Computed values

r²SCAN+rVV10 run on Ba2SnBiSb (space group Pmmn) finished: nearest neighbours (Sn–Sb) = 2.94 Å, nearest neighbours (Sn–Bi) = 3.10 Å, nearest neighbours (Ba–Sb) = 3.62 Å
r2SCAN run on RuCuBa2O6 (space group I4/mmm) finished: nearest neighbours (Ru–O) = 1.91 Å, nearest neighbours (Cu–O) = 1.97 Å, nearest neighbours (Ba–O) = 2.77 Å
r2SCAN run on Sn8PdSr2 (space group P4/mmm) finished: nearest neighbours (Pd–Sn) = 2.86 Å, nearest neighbours (Sn–Sn) = 3.04 Å, nearest neighbours (Sr–Sn) = 3.40 Å
r2SCAN run on ZnPuAsO (space group R-3m) finished: nearest neighbours (Pu–O) = 2.30 Å, nearest neighbours (Zn–As) = 2.46 Å
r2SCAN run on YbPtO3 (space group Cmcm) finished: nearest neighbours (Pt–O) = 2.01 Å, nearest neighbours (Yb–O) = 2.27 Å
r²SCAN+rVV10 run on Pu2RbS6 (space group Immm) finished: nearest neighbours (S–S) = 2.08 Å, nearest neighbours (Pu–S) = 2.77 Å, nearest neighbours (Rb–S) = 3.39 Å
r2SCAN run on Ag3SiI2F6 (space group C2/m) finished: nearest neighbours (Si–F) = 1.70 Å, nearest neighbours (Ag–F) = 2.58 Å, nearest neighbours (Ag–I) = 2.68 Å
r2SCAN run on SrAg3Al (space group Cmcm) finished: nearest neighbours (Ag–Al) = 2.70 Å, nearest neighbours (Sr–Ag) = 3.21 Å
r2SCAN run on Ga3PtRh2 (space group P-3m1) finished: nearest neighbours (Rh–Ga) = 2.57 Å, nearest neighbours (Pt–Ga) = 2.63 Å
r²SCAN+rVV10 run on C16H18ClNO2S (space group P-1) finished: nearest neighbours (H–N) = 1.01 Å, nearest neighbours (C–H) = 1.08 Å, nearest neighbours (C–O) = 1.23 Å, nearest neighbours (C–C) = 1.34 Å, nearest neighbours (O–S) = 1.50 Å, nearest neighbours (C–Cl) = 1.83 Å
r²SCAN+U run on Pu2SeF4 (space group R-3m) finished: nearest neighbours (Pu–F) = 2.37 Å, nearest neighbours (Pu–Se) = 3.14 Å
r²SCAN+rVV10 run on CuLi2I3 (space group Cc) finished: nearest neighbours (Cu–I) = 2.61 Å, nearest neighbours (Li–I) = 2.73 Å
r2SCAN run on ZrRaO3 (space group Pm-3m) finished: nearest neighbours (Zr–O) = 2.12 Å, nearest neighbours (Ra–O) = 3.00 Å
r2SCAN run on Sr2Au3AlSn4 (space group P-4m2) finished: nearest neighbours (Au–Sn) = 2.68 Å, nearest neighbours (Al–Sn) = 2.79 Å, nearest neighbours (Sr–Au) = 3.47 Å
r2SCAN run on GaRu6Ti5 (space group Immm) finished: nearest neighbours (Ti–Ru) = 2.60 Å, nearest neighbours (Ru–Ga) = 2.66 Å
r2SCAN run on Ga2AuIrLa (space group P4/nmm) finished: nearest neighbours (Ir–Ga) = 2.46 Å, nearest neighbours (Au–Ga) = 2.63 Å, nearest neighbours (La–Ir) = 3.29 Å
r2SCAN run on AuNiMn4N2 (space group P-6m2) finished: nearest neighbours (Mn–N) = 2.02 Å, nearest neighbours (Mn–Ni) = 2.53 Å, nearest neighbours (Mn–Au) = 2.80 Å
r2SCAN run on AlZnHf (space group P-6m2) finished: nearest neighbours (Zn–Al) = 2.49 Å, nearest neighbours (Hf–Zn) = 2.94 Å
r²SCAN+rVV10 run on C10H16ClNO4 (space group P21/m) finished: nearest neighbours (H–N) = 1.03 Å, nearest neighbours (C–H) = 1.08 Å, nearest neighbours (C–C) = 1.39 Å, nearest neighbours (O–Cl) = 1.44 Å
r²SCAN+rVV10 run on YSnBi2 (space group P4/mmm) finished: nearest neighbours (Bi–Bi) = 3.13 Å, nearest neighbours (Y–Sn) = 3.22 Å
r2SCAN run on ZnRhCo2Sc4 (space group R-3m) finished: nearest neighbours (Sc–Rh) = 2.73 Å, nearest neighbours (Sc–Co) = 2.76 Å, nearest neighbours (Sc–Zn) = 2.80 Å
r2SCAN run on SnZn3Au4Sr2 (space group P-4m2) finished: nearest neighbours (Au–Zn) = 2.54 Å, nearest neighbours (Au–Sn) = 2.74 Å, nearest neighbours (Sr–Au) = 3.42 Å
r2SCAN run on AlMn3Nb2 (space group P6_3/mmc) finished: nearest neighbours (Mn–Mn) = 2.41 Å, nearest neighbours (Mn–Al) = 2.54 Å, nearest neighbours (Nb–Mn) = 2.92 Å
r²SCAN+rVV10 run on Tl2AsF5 (space group Cmcm) finished: nearest neighbours (As–F) = 1.79 Å, nearest neighbours (Tl–F) = 2.72 Å
r2SCAN run on Ir12Ru3Mn (space group P4/mmm) finished: nearest neighbours (Ru–Ir) = 2.68 Å, nearest neighbours (Mn–Ir) = 2.70 Å
r2SCAN run on MnWNbTa (space group P4mm) finished: nearest neighbours (Nb–Mn) = 2.69 Å, nearest neighbours (Ta–Mn) = 2.69 Å, nearest neighbours (Nb–W) = 2.76 Å
r2SCAN run on NiFeHf2 (space group P4/mmm) finished: nearest neighbours (Hf–Fe) = 2.72 Å, nearest neighbours (Hf–Ni) = 2.75 Å
r2SCAN run on Cu2RhSr (space group Pmmn) finished: nearest neighbours (Rh–Cu) = 2.48 Å, nearest neighbours (Sr–Cu) = 3.00 Å
r²SCAN+rVV10 run on LaCaTeSe (space group R3m) finished: nearest neighbours (Ca–Se) = 2.96 Å, nearest neighbours (La–Se) = 3.07 Å, nearest neighbours (Ca–Te) = 3.14 Å
r2SCAN run on Ag3CrO4Cl (space group P4/nmm) finished: nearest neighbours (Cr–O) = 1.66 Å, nearest neighbours (Ag–O) = 2.38 Å, nearest neighbours (Ag–Cl) = 2.52 Å
r2SCAN run on Ga2MnHf6 (space group P-62m) finished: nearest neighbours (Hf–Mn) = 2.62 Å, nearest neighbours (Hf–Ga) = 2.90 Å
r2SCAN run on CoThGe (space group Cmcm) finished: nearest neighbours (Co–Ge) = 2.39 Å, nearest neighbours (Th–Co) = 3.06 Å